{"compound": "α-cristobalite SiO2(101) with 4.9 single silanols per nm²", "system": "reaction O-AlBr2* + NH3 → O-AlBr(NH2)* + HBr (co-reactant's ligand exchange; following O-H* + AlBr3 → O-AlBr2* + HBr; the grafted Al is bonded to one O and one OH of the surface), 1.63 nm² cell", "method": "r2SCAN+rVV10", "remark": "this method missed its lab check on barriers; a lower path may exist; the products lie above the transition state; the saddle covers only part of the step; the saddle may be that of another motion", "Ea (from the adsorbed state) [eV]": 2.04, "transition-state energy relative to the separated reactants [eV]": 0.83}